Calculated properties

DFT-r2SCAN run on Ca3Pa2Si10 (R-3m) (remark: the magnetic order is undecided) finished: largest atomic magnetic moment = 0.32 μ_B, μ_0M = 0.04 T, Fermi-level spin polarization magnitude = 1 %, energy of the lowest non-ferromagnetic order relative to the ferromagnetic state = 1 meV per magnetic atom